Calculated properties

compound; space group; case; method; remark; result
SrAuP; #109; (100) facet, thickness t = 4.3 Å; HSE06 hybrid DFT; -; calculated band gap 0.6 eV
ordered Mg₀.₂₅Zn₀.₇₅MoO₄; #5; -; HSE06 hybrid DFT; -; formation energy from the elements -2.0 eV/atom
Fe₄CoSi; #123; -; DFT-LDA; -; "density of electronic states g(E) within roughly 0.2 eV on either side of the Fermi level 0.749 states/eV per atom; spin polarization near the Fermi level -51.56 %; maximum atom-resolved spin moment 2.805 μ_B"
Sc₃Pd₂; #127; (100) facet, thickness t = 10.9 Å; HSE06 hybrid DFT; -; WF 3.5 eV
Zr₄Ti₄CuAg₃; #107; -; EAM (force field); doubtful: it relaxed to a cell whose proportions differ from the given one's by over 8%; incompressibility 117 GPa
U₃Ru₂NiAl₃; P31m; neutral ruthenium on the uranium site, 27-atom cell, μi = μi(pure element); DFT (PBEsol); -; E_f 0.0 eV
ZrTaIr₆; #123; neutral Zr(Ta) center, 32 atoms/cell; HSE06 hybrid DFT; -; density of electronic states g(E) within roughly 0.4 eV on either side of the Fermi level 0.382 states/eV per atom
BaInP; Pnma; (100) surface, 15.2 Å film; SG4; doubtful: it includes the strain energy of another functional's geometry; γ_surf 0.8 J m-2
CaCu₂Al; #166; (101̄0) facet, thickness t = 12.1 Å; r2SCAN meta-GGA; -; "mean nearest-neighbour distance 2.560 angstrom; extent of the slab's atomic coordinates along the surface normal 10.92 angstrom; minimum distance between any two atoms 2.359 angstrom"
Zr2Mo3Ge4; P21/c; -; r2SCAN meta-GGA; -; density of electronic states g(E) within roughly 0.4 eV on either side of the Fermi level 0.613 states/eV per atom
MnPtSe₄; #12; isolated sheet, layer number N = 1; PBEsol+DMFT; not the ground state; calculated band gap 0.5 eV
NaCd₄P₃; #166; (112̄0) facet, thickness t = 4.3 Å; sX-LDA; -; electron affinity 3.0 eV
anticotunnite Li₂S; -; (010) facet, thickness t = 9.4 Å; SevenNet-0+D3(BJ) (machine-learned potential); -; γ_surf 0.9 J m-2
NbS; P3m1; Bi substituting for Nb, 1 in 18; OFR2; doubtful: it includes the strain energy of another functional's geometry; energy of substitution 4.3 eV
La5AgS8; I-4; neutral Ag-on-La antisite (site 2 of 2), 28-atom cell, from the pure elements; r2SCAN+SOC; -; E_f 7.1 eV
BaCu₂GaS₄; #121; -; HSE06 hybrid DFT; -; calculated band gap 0.0 eV